{"compound": "β-Ge3N4", "space_group": "P63/m", "system": "-3% biaxial strain in the (0001) plane", "method": "GGA-PBEsol", "strain energy per atom [meV per atom]": 30.58, "average in-plane normal stress (+ tensile, − compressive) [GPa]": -12.65}
{"compound": "Ti3C2Ge MAX phase", "system": "+1.6% biaxial strain parallel to (0001), zero out-of-plane strain", "method": "PET-OMAD-S (machine-learned potential)", "strain energy per atom [meV per atom]": 7.889, "average in-plane normal stress (+ tensile, − compressive) [GPa]": 6.366}
{"compound": "Fe4MnNb", "space_group": "P-6m2", "system": "biaxial ε∥ = +2%, (0001) plane", "method": "PET-OMat-S (machine-learned potential)", "strain energy per atom [meV per atom]": 6.988, "average in-plane normal stress (+ tensile, − compressive) [GPa]": 4.648}
{"compound": "Hf4C3N", "space_group": "Cmmm", "system": "+3% uniaxial strain along [100]", "method": "PET-OMAD-S (machine-learned potential)", "strain energy per atom [meV per atom]": 12.37, "uniaxial tensile stress (negative in compression) [GPa]": 11.03}
{"compound": "AlGa5N6", "space_group": "Cm", "system": "-3.6% biaxial strain parallel to (001), zero out-of-plane strain", "method": "GGA-PBEsol", "strain energy per atom [meV per atom]": 44.78, "average in-plane normal stress (+ tensile, − compressive) [GPa]": -18.94}
{"compound": "zinc-blende SiGe", "space_group": "F-43m", "system": "-0.75% biaxial strain in the (001) plane", "method": "GGA-PBEsol", "strain energy per atom [meV per atom]": 1.217, "average in-plane normal stress (+ tensile, − compressive) [GPa]": -1.169}
{"compound": "Hf3NbO8", "space_group": "I-42m", "system": "-0.5% uniaxial strain along [001]", "method": "GGA-PBE", "strain energy per atom [meV per atom]": 0.305, "uniaxial tensile stress (negative in compression) [GPa]": -1.293}
{"compound": "GaInPAs", "space_group": "P3m1", "system": "biaxial ε∥ = -0.8%, (0001) plane", "method": "r2SCAN meta-GGA", "strain energy per atom [meV per atom]": 1.493, "average in-plane normal stress (+ tensile, − compressive) [GPa]": -1.211}
{"compound": "SnSi3Ge4", "space_group": "Amm2", "system": "-3% biaxial strain parallel to (010), zero out-of-plane strain", "method": "PET-OMAD-S (machine-learned potential)", "strain energy per atom [meV per atom]": 21.73, "average in-plane normal stress (+ tensile, − compressive) [GPa]": -5.411}
{"compound": "LaSb2As3", "space_group": "P-6m2", "system": "biaxial ε∥ = +0.75%, (10-10) plane", "method": "DFT-LDA", "strain energy per atom [meV per atom]": 0.831, "average in-plane normal stress (+ tensile, − compressive) [GPa]": 0.773}
{"compound": "HfTiO4", "space_group": "P21", "system": "-2.25% biaxial strain in the (001) plane, other dimensions held", "method": "PET-OMat-S+D3(BJ) (machine-learned potential)", "strain energy per atom [meV per atom]": 18.14, "average in-plane normal stress (+ tensile, − compressive) [GPa]": -12.82}
{"compound": "rutile stannic oxide", "space_group": "P42/mnm", "system": "under uniaxial strain of +1.6% in the [001] direction", "method": "GGA-PBEsol", "strain energy per atom [meV per atom]": 2.777, "uniaxial tensile stress (negative in compression) [GPa]": 4.645}